PBE gives zinc-blende gallium nitride a direction-averaged optical dielectric constant of 6.089. As measured, it has an electronic permittivity of 5.3 (zincblende, 300 K).
r2SCAN gives In<sub>2</sub>B<sub>2</sub>P<sub>3</sub>As [R3m, No. 160] a volume per atom of 18.8 Å^3/atom.